According to r2SCAN+rVV10, amorphous Ti0.38Nb0.29Si0.17Al0.16O2.065 (remark: a learned potential made the glass) has a constant-volume specific heat (harmonic approximation, 500 K) of 0.749 J/(g K) and a constant-volume specific heat (harmonic approximation, 600 K) of 0.783 J/(g K).
At the r2SCAN+rVV10 level, amorphous As8S32Te60 (remark: a learned potential made the glass) shows a constant-volume specific heat (harmonic approximation, 100 K) of 0.198 J/(g K), a constant-volume specific heat (harmonic approximation, 150 K) of 0.227 J/(g K), a constant-volume specific heat (harmonic approximation, 200 K) of 0.242 J/(g K), a constant-volume specific heat (harmonic approximation, 250 K) of 0.250 J/(g K), a constant-volume specific heat (harmonic approximation, 300 K) of 0.256 J/(g K) and a constant-volume specific heat (harmonic approximation, 400 K) of 0.261 J/(g K).
At the r2SCAN+rVV10 level, amorphous Ta0.78Y0.22O2.28 (remark: a learned potential made the glass) shows a constant-volume specific heat (harmonic approximation, 500 K) of 0.367 J/(g K) and a constant-volume specific heat (harmonic approximation, 600 K) of 0.380 J/(g K).
According to r2SCAN+rVV10, amorphous (SiO2)0.694(B2O3)0.108(BaO)0.031(Na2O)0.104(K2O)0.063 (remark: a learned potential made the glass) has a constant-volume specific heat (harmonic approximation, 500 K) of 0.955 J/(g K) and a constant-volume specific heat (harmonic approximation, 600 K) of 1.01 J/(g K).
At the r2SCAN+rVV10 level, amorphous In0.5Te0.3333Sb0.1667 (remark: a learned potential made the glass) shows a constant-volume specific heat (harmonic approximation, 100 K) of 0.178 J/(g K), a constant-volume specific heat (harmonic approximation, 150 K) of 0.193 J/(g K), a constant-volume specific heat (harmonic approximation, 200 K) of 0.199 J/(g K), a constant-volume specific heat (harmonic approximation, 250 K) of 0.202 J/(g K), a constant-volume specific heat (harmonic approximation, 300 K) of 0.204 J/(g K) and a constant-volume specific heat (harmonic approximation, 400 K) of 0.205 J/(g K).
At the r2SCAN+rVV10 level, amorphous As34Ge29S37 (remark: a learned potential made the glass) shows a constant-volume specific heat (harmonic approximation, 100 K) of 0.246 J/(g K), a constant-volume specific heat (harmonic approximation, 150 K) of 0.315 J/(g K), a constant-volume specific heat (harmonic approximation, 200 K) of 0.354 J/(g K), a constant-volume specific heat (harmonic approximation, 250 K) of 0.377 J/(g K), a constant-volume specific heat (harmonic approximation, 300 K) of 0.391 J/(g K) and a constant-volume specific heat (harmonic approximation, 400 K) of 0.406 J/(g K).
According to r2SCAN+rVV10, amorphous Hf0.4Ta0.35Si0.25O2.175 (remark: a learned potential made the glass) has a constant-volume specific heat (harmonic approximation, 500 K) of 0.385 J/(g K) and a constant-volume specific heat (harmonic approximation, 600 K) of 0.402 J/(g K).
According to r2SCAN+rVV10, amorphous AlHfOxNy (Al:Hf = 56:44, O:N = 95:5) (remark: a learned potential made the glass) has a constant-volume specific heat (harmonic approximation, 100 K) of 0.136 J/(g K), a constant-volume specific heat (harmonic approximation, 150 K) of 0.218 J/(g K), a constant-volume specific heat (harmonic approximation, 200 K) of 0.287 J/(g K), a constant-volume specific heat (harmonic approximation, 250 K) of 0.343 J/(g K), a constant-volume specific heat (harmonic approximation, 300 K) of 0.386 J/(g K) and a constant-volume specific heat (harmonic approximation, 400 K) of 0.443 J/(g K).
At the r2SCAN+rVV10 level, amorphous Zr0.9Ge0.05Hf0.05O2 (remark: a learned potential made the glass) shows a constant-volume specific heat (harmonic approximation, 500 K) of 0.528 J/(g K) and a constant-volume specific heat (harmonic approximation, 600 K) of 0.545 J/(g K).
According to r2SCAN, amorphous Pd0.4Cu0.3P0.2Ni0.1 (remark: a learned potential made the glass) has a constant-volume specific heat (harmonic approximation, 500 K) of 0.330 J/(g K) and a constant-volume specific heat (harmonic approximation, 600 K) of 0.332 J/(g K).
According to r2SCAN, amorphous Co9Fe65Hf20Si6 (remark: a learned potential made the glass) has a constant-volume specific heat (harmonic approximation, 500 K) of 0.305 J/(g K) and a constant-volume specific heat (harmonic approximation, 600 K) of 0.308 J/(g K).
At the r2SCAN+rVV10 level, amorphous Ge17Se20Te63 (remark: a learned potential made the glass) shows a constant-volume specific heat (harmonic approximation, 100 K) of 0.180 J/(g K), a constant-volume specific heat (harmonic approximation, 150 K) of 0.203 J/(g K), a constant-volume specific heat (harmonic approximation, 200 K) of 0.214 J/(g K), a constant-volume specific heat (harmonic approximation, 250 K) of 0.219 J/(g K), a constant-volume specific heat (harmonic approximation, 300 K) of 0.222 J/(g K) and a constant-volume specific heat (harmonic approximation, 400 K) of 0.225 J/(g K).
At the r2SCAN+rVV10 level, amorphous Si–B–N–H (15 at.% Si, 17 at.% B, 38 at.% N and 30 at.% H, ρ = 2.367 g/cm³) (remark: a learned potential made the glass) shows a constant-volume specific heat (harmonic approximation, 100 K) of 0.213 J/(g K), a constant-volume specific heat (harmonic approximation, 150 K) of 0.393 J/(g K), a constant-volume specific heat (harmonic approximation, 200 K) of 0.572 J/(g K), a constant-volume specific heat (harmonic approximation, 250 K) of 0.741 J/(g K), a constant-volume specific heat (harmonic approximation, 300 K) of 0.896 J/(g K) and a constant-volume specific heat (harmonic approximation, 400 K) of 1.15 J/(g K).
At the r2SCAN+rVV10 level, amorphous In68Sn32 oxide (remark: a learned potential made the glass) shows a constant-volume specific heat (harmonic approximation, 500 K) of 0.421 J/(g K) and a constant-volume specific heat (harmonic approximation, 600 K) of 0.434 J/(g K).
At the r2SCAN+rVV10 level, amorphous Ta53Bi47 oxide (remark: a learned potential made the glass) shows a constant-volume specific heat (harmonic approximation, 500 K) of 0.301 J/(g K) and a constant-volume specific heat (harmonic approximation, 600 K) of 0.310 J/(g K).
According to r2SCAN+rVV10, amorphous Si72Ca28 oxynitride with 32% N (remark: a learned potential made the glass) has a constant-volume specific heat (harmonic approximation, 500 K) of 0.922 J/(g K) and a constant-volume specific heat (harmonic approximation, 600 K) of 0.977 J/(g K).